K3Ca2H7 (I4/mmm)
functional: r²SCAN
theoretical least direct gap: 3.77 eV

copper cobalt iron fluoride (CuCoFeF₆) (P4₂nm)
functional: r2SCAN+U
energy of formation: -2.24 eV/atom